First-principles data

HSE06 on r2SCAN geometries predicts that an In atom (neighbours O at 2.04, 2.16 and 2.16 Å; nearest metal Zn at 2.96 Å; 1.96 Å from the defect) with the most spin in its sphere at an O vacancy (charge +1; the missing O was bonded to 2 In and 1 Zn; nearest metals In at 2.0 Å, In at 2.5 Å, Zn at 2.7 Å, Ga at 3.3 Å and In at 3.6 Å) in amorphous InGaZnO₄ with a low mass density of 4.75 g cm⁻³ (remark: not checked against measurements; a learned potential made the glass; this method's Ga and In couplings were 30 to 70% too small in two measured radicals; the isotropic part lacks core polarization; this form is never the stable one in HSE06) has an isotropic part of the ¹¹⁵In hyperfine tensor of 4863 MHz, a weakest principal hyperfine coupling to the indium-115 nucleus of 4760 MHz, a ¹¹⁵In hyperfine interaction along the principal axis of second-strongest coupling of 4766 MHz and a principal hyperfine parameter Aii of ¹¹⁵In (largest in magnitude) of 5064 MHz.